DFT results

SevenNet-l3i5 (machine-learned potential) run on Co2Cu3 (R-3m) finished: elastic tensor component C44 = 40.74 GPa, ν_VRH = 0.380, polycrystalline longitudinal sound velocity = 5.279 km s⁻¹, transverse sound velocity vt of the polycrystalline aggregate = 2.321 km s⁻¹, elastic-constant Debye temperature TD = 345.5 K
PET-OMAD-S (machine-learned potential) run on CHfMoN (No. 156) finished: elastic tensor component C44 = 130.7 GPa, ν_VRH = 0.279, polycrystalline longitudinal sound velocity = 6.486 km s⁻¹, transverse sound velocity vt of the polycrystalline aggregate = 3.590 km s⁻¹, elastic-constant Debye temperature TD = 540.4 K
GFN1-xTB (tight binding) run on CuPt-ordered Ga2PAs (R3m) finished: elastic tensor component C44 = 30.41 GPa, ν_VRH = 0.273, calculated Vickers hardness (empirical relation) = 5.074 GPa, polycrystalline longitudinal sound velocity = 4.950 km s⁻¹, transverse sound velocity vt of the polycrystalline aggregate = 2.764 km s⁻¹, elastic-constant Debye temperature TD = 321.4 K
PET-OMat-S (machine-learned potential) run on lithium aluminum disulfide (No. 166) finished: elastic tensor component C44 = 29.28 GPa, ν_VRH = 0.220, polycrystalline longitudinal sound velocity = 6.978 km s⁻¹, transverse sound velocity vt of the polycrystalline aggregate = 4.180 km s⁻¹, elastic-constant Debye temperature TD = 546.2 K